Calculated properties

Calculations on dissolved Na in NbAl3 (I4/mmm) (rich limits set by the pure elements or spontaneous vacancies, ignoring other compounds) with r2SCAN (remark: this method missed its lab check; this route is in doubt) yield an activation energy for Al-vacancy-mediated diffusion at equilibrium under Nb-rich conditions, referenced to the most stable site of 3.30 eV and an activation energy for Al-vacancy-mediated diffusion at equilibrium under Al-rich conditions, referenced to the most stable site of 5.16 eV.

Calculations on K in solid solution in scandium trialuminide (Pm-3m) (chemical-potential range limited by precipitation of the pure elements or by vacancies forming spontaneously, without other compounds as competing phases) with r2SCAN (remark: this method missed its lab check) yield an activation energy for Al-vacancy-mediated diffusion at equilibrium under Al-rich conditions, referenced to the most stable site of 4.51 eV and an activation energy for Al-vacancy-mediated diffusion at equilibrium under Sc-rich conditions, referenced to the most stable site of 1.77 eV.

Calculations on Be in solid solution in purple gold (Fm-3m) (chemical-potential range limited by precipitation of the pure elements or by vacancies forming spontaneously, without other compounds as competing phases) with PBEsol on r2SCAN geometries (remark: the same calculation in r2SCAN missed its lab check) yield an activation energy for Al-vacancy-mediated diffusion at equilibrium under Au-rich conditions, referenced to the most stable site of 2.35 eV and an activation energy for Al-vacancy-mediated diffusion at equilibrium under Al-rich conditions, referenced to the most stable site of 3.54 eV.